Relaxed structures from a DFT study of Mo(C6H6) adsorbed on Mo(110) precovered with 4.5 CN per nm²

They can include metastable forms and reference structures, such as a clean host or a free molecule. Learned potentials proposed many of the starting structures, and made any amorphous part.

A slab (C11H6Mo65N5), relaxed in rev-vdW-DF2 with the first 32 atoms held:
87
Lattice="10.9074 0 0 -3.6358 10.2836 0 0 0 25" pbc="T T F"
Mo 0 0 6
Mo 2.727 0 6
Mo 5.454 0 6
Mo 8.181 0 6
Mo -0.909 2.571 6
Mo 1.818 2.571 6
Mo 4.545 2.571 6
Mo 7.272 2.571 6
Mo -1.818 5.142 6
Mo 0.909 5.142 6
Mo 3.636 5.142 6
Mo 6.363 5.142 6
Mo -2.727 7.713 6
Mo 0 7.713 6
Mo 2.727 7.713 6
Mo 5.454 7.713 6
Mo 0.909 1.285 8.226
Mo 3.636 1.285 8.226
Mo 6.363 1.285 8.226
Mo 9.089 1.285 8.226
Mo 0 3.856 8.226
Mo 2.727 3.856 8.226
Mo 5.454 3.856 8.226
Mo 8.181 3.856 8.226
Mo -0.909 6.427 8.226
Mo 1.818 6.427 8.226
Mo 4.545 6.427 8.226
Mo 7.272 6.427 8.226
Mo -1.818 8.998 8.226
Mo 0.909 8.998 8.226
Mo 3.636 8.998 8.226
Mo 6.363 8.998 8.226
Mo 8.189 0.023 10.434
Mo 10.902 0.005 10.43
Mo 4.551 2.53 10.44
Mo 7.282 2.556 10.386
Mo 9.982 2.558 10.434
Mo 0.898 5.131 10.433
Mo -1.79 5.178 10.449
Mo 2.75 7.731 10.444
Mo 1.813 2.579 10.454
Mo 6.362 5.147 10.494
Mo 3.641 5.154 10.522
Mo -2.721 7.72 10.5
Mo 0.027 7.695 10.486
Mo 5.442 7.728 10.463
Mo -0.92 10.267 10.496
Mo 1.793 10.251 10.452
Mo 0.06 3.863 12.544
Mo 3.521 1.328 12.626
Mo 5.442 3.797 12.634
Mo 1.799 6.468 12.6
Mo -1.821 8.998 12.601
Mo 3.634 8.965 12.563
Mo 0.844 1.266 12.704
Mo 6.347 1.263 12.683
Mo 2.794 3.789 12.685
Mo 8.227 3.873 12.65
Mo 7.224 6.511 12.659
Mo 6.345 9.066 12.706
Mo 9.104 1.272 12.763
Mo -0.947 6.405 12.8
Mo 0.892 9.065 12.801
Mo 4.63 6.399 12.911
C 1.505 4.724 14.013
C 5.079 0.63 14.116
C 8.425 5.26 14.092
N 0.469 5.47 14.095
C 3.263 7.379 14.064
N 2.202 8.078 14.132
C 5.38 5.146 14.334
N 3.972 0.214 14.537
Mo 7.211 2.659 14.545
N 8.466 6.44 14.528
C -2.952 9.825 14.704
C 0.828 0.969 14.917
C 9.203 1.216 14.948
C -0.346 1.789 14.859
N 5.83 4.102 14.862
C 6.661 9.201 14.918
C 5.492 10.025 14.869
H -2.07 9.208 14.965
H -0.248 2.83 15.18
H 4.549 9.582 15.199
H 1.758 1.362 15.329
H 6.611 8.194 15.335
H 8.579 1.646 15.799
